Calculations on D022-Ga₃Ti in No. 139 with r2SCAN yield a Tc assuming an effective Coulomb repulsion μ* of 0.10 of 0.00 K and a Tc assuming an effective Coulomb repulsion μ* of 0.16 of 0.00 K.